rhombohedral ZnTiF<sub>6</sub> (zinc hexafluorotitanate) (space group #148), F<sub>i</sub>, at the allowed chemical potentials that minimize its formation energy
functional: r2SCAN with HSE06 band edges
formation energy at the VBM for charge state +1: 0.89 eV
formation energy at the VBM for charge state 0: 2.31 eV
formation energy at the VBM for charge state -1: 4.68 eV

hexagonal PrErH<sub>2</sub>Cl<sub>4</sub> (space group #187), Zr<sub>Er</sub>, in equilibrium with the host's decomposition products
functional: r2SCAN+rVV10 with HSE06 band edges
formation energy at the VBM for charge state +1: -1.08 eV
formation energy at the VBM for charge state 0: 2.42 eV

monoclinic Ca<sub>3</sub>Al<sub>2</sub>P<sub>4</sub> (space group #15), Al<sub>P</sub>, Wyckoff site 8f, x = 0.11, y = 0.33, z = 0.48, optimal growth conditions for forming this defect
functional: r2SCAN with HSE06 band edges
remark: further charges may be stable
formation energy at the VBM for charge state +4: 0.64 eV
formation energy at the VBM for charge state +3: 0.82 eV
formation energy at the VBM for charge state +2: 1.34 eV
formation energy at the VBM for charge state +1: 1.75 eV
formation energy at the VBM for charge state 0: 2.33 eV
formation energy at the VBM for charge state -1: 3.31 eV

Si2SeS3 (space group Cm), Se vacancy, in the growth that favours it most
functional: r2SCAN+rVV10 with HSE06 band edges
formation energy at the VBM for charge state 0: 1.62 eV
formation energy at the VBM for charge state -1: 4.82 eV
formation energy at the VBM for charge state -2: 8.79 eV